The reaction Ru(tmm)(CO)3 → Ru(tmm)(CO)2* + CO* (Ru(tmm)(CO)3 = tricarbonyl(trimethylenemethane)ruthenium) at a full inhibitor layer of FC6H4NH2 (bound by FC6H4NH2 → C6H5NF* + ½ H2; 2.5 per nm²), less one molecule per cell, on bare Ru(0001) slab (A = 1.57 nm² per cell) was studied in r²SCAN+rVV10 (remark: not checked against measurements; the top may be a constrained point on the way into the layer), where its saddle-point energy relative to the isolated reactants equals -0.28 eV and its change in transition-state energy on inhibition, inhibited minus uninhibited, most favourable site on each surface equals 3.66 eV.

The reaction Ru(EtCp)2 → C14H17Ru* + H* (by C-H scission, on the surface's metal atoms; Ru(EtCp)2 = bis(ethylcyclopentadienyl)ruthenium) at a full inhibitor layer of phenylphosphonic acid (bound by PhPO3H2 → PC6H6O3* + ½ H2; 4.5 per nm²) on bare TiN(100) surface (A = 1.78 nm² per cell) was studied in rev-vdW-DF2//r²SCAN+rVV10 (remark: not checked against measurements; from a constrained structure, not a true saddle), where its saddle-point energy relative to the isolated reactants equals 3.15 eV and its change in transition-state energy on inhibition, inhibited minus uninhibited, most favourable site on each surface equals 2.67 eV.

Within HSE06-D3(BJ)//r²SCAN+rVV10, the reaction O-H* + HfCl4 → O-HfCl3* + HCl at a full inhibitor layer of hexafluoroacetylacetone (enol) (bound by Hhfac + OH* → C5HO2F6* + H2O; 2.5 per nm²), less one molecule per cell, on amorphous HfO2 with 6.7 OH/nm² (A = 1.19 nm² per cell) (remark: not checked against measurements; one patch of a glass that a learned potential made; the reference layer relaxed to a lower form) is found to have a saddle-point energy relative to the isolated reactants of -0.75 eV, a surface reaction barrier starting from the adsorbed state of 0.89 eV, a change in transition-state energy on inhibition, inhibited minus uninhibited, most favourable site on each surface of 1.02 eV, an energy change of reaction from isolated reactants to adsorbed products of -0.96 eV and a reaction energy from the separated reactants to the separated products of -0.42 eV.

The reaction MoO2Br2 → MoO2Br* + Br* at a full inhibitor layer of bis(dimethylamino)dimethylsilane (bound by SiMe2(NMe2)2 → SiC4H12N* + C2H6N*; 1.3 per nm²) on bare W(110) slab (A = 1.48 nm² per cell) was studied in r²SCAN+rVV10 (remark: not checked against measurements; a lower path may exist; from a constrained structure, not a true saddle; the inhibitors move aside, over an unknown barrier; the top may be a constrained point on the way into the layer), where its saddle-point energy relative to the isolated reactants equals -0.69 eV and its change in transition-state energy on inhibition, inhibited minus uninhibited, most favourable site on each surface equals 4.87 eV.